[vdW-DF3-opt1] CsF2(0 0 1) surface (I4/mmm, no. 139), film thickness 10.7 Å: work function φ = 7.18 eV
[PBEsol] Co2BaN2(1 0 1) surface (I4/mcm, no. 140), film thickness 5.0 Å: work function φ = 3.36 eV
[PBEsol] Bi2SSe2(0 1 0) surface (Pnma, no. 62), film thickness 8.1 Å: E_vac − E_VBM = 5.56 eV
[PBEsol] SrBiBS4 (C2/m), (001) surface, 14.6 Å film: E_vac − E_VBM = 5.60 eV
[HSE06] ditungsten boride (W2B) (I4/mcm, no. 140), F(B), site fraction 1/8: ΔE_sub = 4.51 eV
[PBEsol] Al2Zn2Mg7 (C2/m, no. 12): B0 = 49 GPa
[HSE06] HfPo(11-20) surface (P63/mmc, no. 194), film thickness 5.6 Å (remark: doubtful: it includes the strain energy of another functional's geometry): surface energy per unit area = 0.66 J/m²
[r²SCAN+D3(BJ)] SnTaHfS6 (P3m1, no. 156), neutral V(S) (site 5 of 6), 36-atom host supercell: mean outward relaxation of the nearest neighbours around the defect = 0.382 angstrom, largest atomic shift in the host crystal = 0.423 angstrom
[PBEsol] Fe6BSiGe (P-6, no. 174): crystal density = 7.702 g/cc, mean nearest-neighbour distance = 2.241 angstrom, lattice parameter a = 6.177 angstrom, cell length c = 2.914 angstrom, average distance from Ge to its 9 nearest neighbors = 2.443 angstrom, average distance from Si to its 9 nearest neighbors = 2.378 angstrom
[PET-MAD-S 1.6 (machine-learned potential)] Sn2Ge4SeTe5 (P1, no. 1), neutral V(Sn) (next to 1 Se and 5 Te), 24-atom supercell, referenced to the pure elements: ΔEf = 0.62 eV
[LAK] HfTeSe4 (P2/m, no. 10), 2D slab, 4 ML: E_vac − E_VBM = 5.61 eV
[PBEsol] AlCo3 (I4/mmm, no. 139): net magnetization = 1.00 Bohr magnetons per atom